Simulation summary

According to PET-OMAD-S (machine-learned potential), GaAlSb2 (space group R3m) (biaxially strained by +1.2% in the (0001) plane) (remark: without LO-TO splitting) has a top optical phonon of 313 cm⁻¹.

At the WC level, NaCl-type strontium sulfide (under uniaxial strain of +1% in the [001] direction) (remark: doubtful) shows a mean electron mass of 0.39 electron masses.

At the DFT-PBEsol level, Ga3Sn (space group Cm) shows a density of states within about 0.2 eV of the Fermi level of 0.276 states/eV per atom.

At the DFT (r2SCAN) level, V6ReO12 (space group R-3) shows a largest spin moment on one atom of 1.740 μB.

According to DFT-PBEsol, MnPtNi6 (space group Fm-3m) (under uniaxial strain of +2.25% in the [001] direction) (remark: doubtful) has a spin polarisation near the Fermi level of -47.89 %.

At the PET-OMat-S (machine-learned potential) level, HfTiV2O8 (space group Pm) shows a volume of 17.7 Å³ per atom.

According to DFT (LDA), Y2InGaS6 (space group P-6m2) (at 1.5 GPa) has a volume of 22.3 Å³ per atom.

According to DFT-PBE, Si2CGe (space group P3m1) has a lattice constant a of 3.462 Å, a lattice constant c of 5.954 Å, a density of 3.783 g/cm³ and a mean distance to the nearest neighbour of 2.048 Å.